Computed values

ZnAlGaSiAs4 [I-4, tetragonal] / DFT-r2SCAN (remark: doubtful: two programs disagree under PBEsol) / electron effective mass: 0.35 m_0